Calculated properties

We ran TASK on Y₂ScInN₄ [No. 99] (under biaxial strain of +2% in the (001) plane) and found that its computed smallest direct gap is 1.453 eV.
When In₂Ga₂AlN₅ [No. 160] is calculated with HSE06 hybrid DFT, the computed smallest direct gap is 1.598 eV.
When hexagonal HgO (under biaxial strain of +3% in the (112̄0) plane) is calculated with HSE12s, the computed smallest direct gap is 2.950 eV.
When SnSi₃O₈ [No. 71] is calculated with HSE06 hybrid DFT, the computed smallest direct gap is 5.713 eV.